Calculated properties

wurtzite GaN, (Al(Ga)–Be(i)) defect complex, charge +2, Cs symmetry, local vibrational mode: the 3rd highest of 10 found about its light atoms / RPBE at r2SCAN's lattice (remark: further local modes may be missing) / mode frequency (harmonic): 780 cm⁻¹
α-cristobalite SiO2(101) surface with 4.9 single silanol groups per nm², band of the Si-O stretch of OH bonded to Si (mixed with the bend of OH bonded to Si; motion of the slab's own bonds; the lower in wavenumber of 2 such; one mode per cell) at the reacting site before the step O-MoCl4* + N2H4 → O-MoCl3(NHNH2)* + HCl (earlier: MoCl5 binds at O-H and loses Cl as HCl), simulation cell of 1.6 nm² / PBEsol / average length of the bonds undergoing the stretching vibration: 1.633 angstrom
fluorite CaF2, (Y(Ca)–Vac(F)) defect complex, energetically preferred configuration in each charge state / HSE06 (remark: the supercell may bias an open shell's anisotropy; not checked against measurements) / biaxial strain coefficient of the defect formation energy ((001) plane, tensile positive), lowest value over all orientations, charge state -1, Fermi energy at the valence-band edge: -75 meV/% / maximum dE_f/dε over defect orientations for biaxial tensile strain in the (001) plane, q = -1, EF at the VBM: -71 meV/% / minimum ∂E_form/∂ε over orientations, uniaxial tension along [110] with lateral relaxation, charge state -1, Fermi level at Ev: -22 meV/% / max. dE_f/dε over orientations (uniaxial stress ∥ [110], tensile ε > 0, q = -1, EF = E_VBM): -15 meV/%
SiClF2* scission to SiF2* + Cl* on Si-terminated ZrSi2 (021) (axis convention c < a < b) / harmonic transition-state theory on RPBE//rev-vdW-DF2 / log10 of the forward rate coefficient in s⁻¹ at 200 °C: 5.1 / log10 of the forward rate coefficient in s⁻¹ at 300 °C: 6.3 / log10 of the forward rate coefficient in s⁻¹ at 400 °C: 7.2 / lg(k_rev/s⁻¹) at 300 °C, site-normalised, unit coverages: 1.7
CaTiO3 perovskite with 2 Nd on Ca sites and 1 calcium vacancy per 8 f.u., lowest-energy supercell configuration found, free of stress, orthorhombic Pmm2, pseudocubic cell edges a ≤ b ≤ c / LDA (remark: not checked against measurements; the perovskite cell's tilts and polarity may come from its cation order; the cell is polar, so this may be a frozen ferroelectric's response; includes local shifts around the defects) / polarization P from ionic displacements and formal charges: 25.8 μC/cm²
4H-SiC(0001), with one OH on each top Si atom, band of the C-H stretch of CH3 bonded to N (one mode per cell) at the reacting site after the step O-H* + Hf(NMe2)4 → O-Hf(NMe2)3* + HNMe2, 1.0 nm² cell / rev-vdW-DF2 (remark: an idealized termination; the product may have lower forms) / harmonic normal-mode frequency: 3071 cm⁻¹
single Ru atom adsorbed on a pseudomorphic Ti bilayer on Ta(110) / r2SCAN+rVV10 (remark: not checked against measurements; the added element's arrangement is assumed) / hopping barrier along the easiest diffusion direction: 0.373 eV
breakdown of CHCCCHCO already adsorbed on iridium (100) into CHCCCH* and CO* / rev-vdW-DF2 / breaking C–C bond length in the transition state: 1.69 angstrom / TS imaginary mode frequency with a frozen slab (absolute value): 316 cm⁻¹ / Q_ads^TS (Bader, net): -0.62 e / zero-point energy correction to the forward activation energy: -0.06 eV
cubic Y2O3, (Al(Y)–H(i)) defect complex, charge 0, spin 1/2, on the Y site with 6 O at a mean 2.28 Å, about C1 symmetry, nucleus: O with 4 Y at 2.23 to 2.31 Å and 1 H at 2.49 Å, 2.49 Å from the atom with the most spin / HSE06 (remark: this charge is never the stable one) / Fermi contact hyperfine coupling a_iso of ¹⁷O: -10.4 MHz / A_dip(¹⁷O) (A∥ = A_iso + 2A_dip): -5.82 MHz / oxygen-17 quadrupole coupling constant (QCC): -0.52 MHz / asymmetry parameter η: 0.86 / atomic spin population (Voronoi partitioning): 0.032 electrons / s-projected spin magnetization within the atom's PAW sphere: 0.001 electrons
amorphous In-Ga-Zn oxide (In:Ga:Zn = 2:1:2), In atom (with a share of the trapped electrons; neighbours O at 2.19, 2.19, 2.25 and 2.29 Å; nearest metal In at 2.85 Å; 1.97 Å from the defect) at an O vacancy holding one H (charge -1; as H on metal; the missing O was bonded to 2 In and 2 Zn; nearest metals In at 2.0 Å, Zn at 2.0 Å, In at 2.1 Å, Zn at 2.3 Å and Ga at 3.4 Å) / LAK ΔSCF on r2SCAN geometries (remark: not checked against measurements; a learned potential made the glass; it may ionize in a larger cell; metals trap two of the electrons, and in HSE06 such forms are almost never as stable as charge +1; without the cell's charged background, about 0.2 eV higher per unit of positive charge) / In 3d core-level binding energy shift relative to the In average in the defect-free film: -0.47 eV
O/Ru(0001) at θ = 1/4 ML, hcp hollow sites, (2×2), band of the Hf-O stretch of O bonded to Hf and two Ru (one mode per cell) at the reacting site after the step HfCl4 → HfCl3* + Cl*, simulation cell of 1.0 nm² / rev-vdW-DF2 (remark: the product may have lower forms) / average length of the bonds undergoing the stretching vibration: 1.955 angstrom
amorphous In-Ga oxide (In:Ga = 1:5), O atom (bonded to 3 Ga; 3.37 Å from the defect) at interstitial H (charge +1; as a hydroxyl; nearest metals Ga at 2.3 Å, Ga at 2.5 Å, Ga at 2.5 Å, Ga at 2.7 Å and Ga at 3.2 Å) / HSE06 on r2SCAN geometries (remark: such values missed their lab check; a learned potential made the glass) / ¹⁷O QCC (C_Q): 5.43 MHz
amorphous ZrO2 on amorphous Al2O3, O atom (bonded to 2 Zr at 1.98 to 2.03 Å with an angle of 139°; 5.3 Å from the defect's centre; 5.2 Å into the amorphous ZrO2 from the other interface) at an O vacancy (charge +1; spin moment 1 μB; 1.8 Å into the amorphous ZrO2 from the interface) in a stack / PBEsol ΔSCF on HSE06 geometries (remark: atoms' shifts narrowly missed their lab check; one small model of the interface) / O 1s chemical shift due to initial-state effects, relative to the same atom in the defect-free system: 0.19 eV / screening part of the defect-induced O 1s core-level shift (same atom, with vs. without the defect): -0.06 eV
gas-phase dissociative electron attachment e⁻ + WO2(OtBu)2 → WO2(OtBu) + OtBu⁻ / B2GP-PLYP-D3(BJ)//ωB97X-D3(BJ) (remark: not checked against measurements) / 0 K thermochemical threshold energy: 3.20 eV
clean monoclinic ZrO2(001) surface, etch step CH3F(g) → CH3 (on 1 O) + F (on 2 Zr) (CH3F breaking its C-F bond), in-plane cell area of 1.07 nm² / rev-vdW-DF2//r2SCAN+rVV10 (remark: not checked against measurements; the surface is metastable, as it has a lower form) / ΔE_ads prior to reaction (< 0 when bound): -0.73 eV / energy change on forming the product from the separated reactants: -2.44 eV
W on the Al site at the Σ3 (111)[1-10] symmetric tilt grain boundary of CsCl-type RuAl, solute concentration per unit boundary area: 3.24 nm⁻² / r2SCAN + Landauer transport (remark: this method missed its lab check on pure metals' clean boundaries; the solute hardly binds there; the solute's site lies off the boundary plane; the functionals differ widely on the added resistance; may not be converged) / excess specific resistance relative to the clean boundary: 0.060 fΩ m² / RA product: 1.56 fΩ m² / mean electron reflection probability: 68.4 % / Landauer conductance per unit cross-sectional area: 0.4383 ×10¹⁵ S/m²